Calculated properties

## amorphous In-Ga-O with In:Ga = 1:5, hydroxyl's O at interstitial H (charge +1)
HSE06 on r2SCAN geometries results
remark: such values missed their lab check; a learned potential made the glass; some sites include a lasting rearrangement of the glass
absolute value of C_Q(¹⁷O), averaged over 32 sites: 6.06 MHz
lowest absolute value of C_Q(¹⁷O) across 32 sites: 3.21 MHz
largest absolute ¹⁷O NQCC (C_Q) of 32 oxygen sites: 8.31 MHz
SD (1σ) of abs(C_Q) for ¹⁷O over 32 sites: 1.17 MHz
¹⁷O quadrupole coupling constant magnitude C_Q averaged over the 14 sites where the ¹⁷O bonds to 2 Ga: 6.77 MHz
unsigned ¹⁷O QCC (C_Q), avg. of the 5 O(2 In, 1 Ga) sites: 5.62 MHz

## amorphous Ga-Zn-O with Ga:Zn = 1:5, O atom (of those within 4 Å) whose 1s level changes most at an O vacancy (charge 0)
r2SCAN meta-GGA results
remark: such values missed their lab check; a learned potential made the glass; some sites include a lasting rearrangement of the glass
¹⁷O quadrupole coupling constant magnitude C_Q averaged over the 3 sites where the ¹⁷O bonds to 3 Zn: 4.09 MHz
¹⁷O quadrupole coupling constant magnitude C_Q averaged over the 9 sites where the ¹⁷O bonds to 4 Zn: 2.77 MHz

## amorphous In-Zn oxide (In:Zn = 1:3), O atom (of those within 4 Å) whose 1s level changes most at an O vacancy holding one H (charge +1)
LAK on r2SCAN geometries results
remark: such values missed their lab check; a learned potential made the glass; some sites aren't minima in HSE06; some sites include a lasting rearrangement of the glass
absolute value of C_Q(¹⁷O), averaged over 21 sites: 2.76 MHz
lowest absolute value of C_Q(¹⁷O) across 21 sites: 1.15 MHz
largest absolute ¹⁷O NQCC (C_Q) of 21 oxygen sites: 4.79 MHz
SD (1σ) of abs(C_Q) for ¹⁷O over 21 sites: 0.93 MHz
unsigned ¹⁷O QCC (C_Q), avg. of the 4 O(2 In, 2 Zn) sites: 3.23 MHz
unsigned ¹⁷O QCC (C_Q), avg. of the 10 O(1 In, 3 Zn) sites: 2.68 MHz

## amorphous In-Ga-O with In:Ga = 1:1, O atom (of those within 4 Å) whose 1s level changes most at interstitial H (charge -1)
HSE06 on r2SCAN geometries results
remark: such values missed their lab check; a learned potential made the glass; some sites include a lasting rearrangement of the glass; most sites probably have a lower form
absolute value of C_Q(¹⁷O), averaged over 32 sites: 4.28 MHz
lowest absolute value of C_Q(¹⁷O) across 32 sites: 1.73 MHz
largest absolute ¹⁷O NQCC (C_Q) of 32 oxygen sites: 6.09 MHz
SD (1σ) of abs(C_Q) for ¹⁷O over 32 sites: 1.21 MHz
¹⁷O quadrupole coupling constant magnitude C_Q averaged over the 3 sites where the ¹⁷O bonds to 3 Ga: 5.09 MHz
unsigned ¹⁷O QCC (C_Q), avg. of the 7 O(2 In, 1 Ga) sites: 4.42 MHz

## amorphous mixed oxide of indium, gallium and zinc in the atomic proportions 1:1:4, hydroxyl's O at interstitial H (charge -1; with two electrons trapped on metals)
HSE06 on r2SCAN geometries results
remark: such values missed their lab check; a learned potential made the glass; most sites may ionize in a larger cell; some sites aren't minima in HSE06; some sites include a lasting rearrangement of the glass; most sites are probably less stable than at charge +1
unsigned ¹⁷O QCC (C_Q), avg. of the 4 O(1 In, 2 Zn) sites: 5.35 MHz
¹⁷O quadrupole coupling constant magnitude C_Q averaged over the 7 sites where the ¹⁷O bonds to 3 Zn: 4.93 MHz

## amorphous In-Ga-Zn oxide (In:Ga:Zn = 2:1:1), O atom (of those within 4 Å) whose 1s level changes most at interstitial H (charge -1)
r2SCAN meta-GGA results
remark: such values missed their lab check; a learned potential made the glass; some sites aren't minima in HSE06; some sites include a lasting rearrangement of the glass; most sites probably have a lower form
size of the quadrupole coupling C_Q of ¹⁷O, mean over the 4 sites where it's bonded to 1 In, 1 Ga and 1 Zn: 4.55 MHz

## amorphous mixed oxide of indium, gallium and zinc in the atomic proportions 2:1:3, O atom (of those within 4 Å) whose 1s level changes most at an O vacancy holding one H (charge -1; with two electrons trapped on metals)
HSE06 on r2SCAN geometries results
remark: such values missed their lab check; a learned potential made the glass; most sites may ionize in a larger cell; some sites aren't minima in HSE06; some sites include a lasting rearrangement of the glass; most sites are probably less stable than at charge +1
absolute value of C_Q(¹⁷O), averaged over 25 sites: 3.54 MHz
lowest absolute value of C_Q(¹⁷O) across 25 sites: 1.51 MHz
largest absolute ¹⁷O NQCC (C_Q) of 25 oxygen sites: 5.98 MHz
SD (1σ) of abs(C_Q) for ¹⁷O over 25 sites: 1.30 MHz
size of the quadrupole coupling C_Q of ¹⁷O, mean over the 3 sites where it's bonded to 1 In, 1 Ga and 2 Zn: 2.60 MHz
unsigned ¹⁷O QCC (C_Q), avg. of the 5 O(1 In, 2 Zn) sites: 4.61 MHz

## amorphous mixed oxide of indium, gallium and zinc in the atomic proportions 3:1:1, O atom (of those within 4 Å) whose 1s level changes most at interstitial H (charge -1)
r2SCAN meta-GGA results
remark: such values missed their lab check; a learned potential made the glass; some sites aren't minima in HSE06; some sites include a lasting rearrangement of the glass; most sites probably have a lower form
unsigned ¹⁷O QCC (C_Q), avg. of the 3 O(3 In, 1 Zn) sites: 3.69 MHz
¹⁷O quadrupole coupling constant magnitude C_Q averaged over the 5 sites where the ¹⁷O bonds to 4 In: 2.60 MHz
unsigned ¹⁷O QCC (C_Q), avg. of the 3 O(1 In, 2 Ga) sites: 4.56 MHz
size of the quadrupole coupling C_Q of ¹⁷O, mean over the 3 sites where it's bonded to 1 In, 1 Ga and 1 Zn: 4.47 MHz